First-principles data

r2SCAN predicts that Pt$_2$CoPdNi$_4$Si$_4$ in Amm2, No. 38 has a mass density of 10.23 g/cm³ and an average distance from each atom to its closest neighbor of 2.291 Å.

r²SCAN+D3(BJ) gives Sr2SeI2 in P-3m1 a mass density of 4.342 g/cm³, an average distance from each atom to its closest neighbor of 3.201 Å, an a-axis length of 4.563 Å, a lattice parameter c of 10.77 Å and a mean bond length between the Se site and its 6 nearest neighbours of 3.169 Å.

PBEsol gives non-modulated tetragonal FeNi$_2$Ga a mass density of 8.937 g/cm³, an average distance from each atom to its closest neighbor of 2.499 Å, an a-axis length of 3.620 Å, a lattice parameter c of 6.889 Å and a mean bond length between the Ni site and its 12 nearest neighbours of 2.519 Å.

PBEsol gives Sc$_3$Ag$_3$VS$_8$ in R$\bar{3}$m, No. 166 a mass density of 4.428 g/cm³, an average distance from each atom to its closest neighbor of 2.513 Å, an a-axis length of 7.240 Å, a lattice parameter c of 18.98 Å and a mean first-shell distance ⟨R⟩ for the S site of 2.596 Å.